First-principles data

| crystal | space group | method | result |
|---|---|---|---|
| O6 Sr1 Te1 Ti1 | No. 149 | r²SCANh | calculated minimum vertical gap between the valence and conduction bands 4.25 eV; ρ 4.80 g cm⁻³; energy relative to competing phases -40 meV atom⁻¹ |
| Bi4 Co1 Li1 O8 | No. 2 | r²SCAN+U | calculated minimum vertical gap between the valence and conduction bands 2.14 eV |
| Li1 P1 Sr1 | No. 62 | HSE06 hybrid DFT | calculated minimum vertical gap between the valence and conduction bands 1.89 eV |
| zirconium nitride fluoride (ZrNF) | No. 166 | HSE06 hybrid DFT | calculated minimum vertical gap between the valence and conduction bands 3.19 eV |
| cubic NO2 | Im-3 | r²SCAN+rVV10 | calculated minimum vertical gap between the valence and conduction bands 3.13 eV |
| caesium hexafluoroantimonate (CsSbF6) | No. 194 | HSE06 hybrid DFT | calculated minimum vertical gap between the valence and conduction bands 8.14 eV; ρ 2.59 g cm⁻³; energy relative to competing phases 9 meV atom⁻¹ |
| Li1 Mn2 P3 Zn2 | No. 44 | HSE06 hybrid DFT | calculated minimum vertical gap between the valence and conduction bands 1.65 eV |
| Fr1 Lu1 S4 Si1 | No. 19 | HSEsol | calculated minimum vertical gap between the valence and conduction bands 3.99 eV; ρ 5.01 g cm⁻³; energy relative to competing phases -63 meV atom⁻¹ |